First-principles data

Calculations on a rutile (001) TiO₂/GeO₂ SL (3 and 1 cation planes in turn, stress-free) with r2SCAN+rVV10 (remark: not checked against measurements) yield a formation energy from 0.75 rutile TiO₂ and 0.25 rutile GeO₂ of 62.7 meV per formula unit.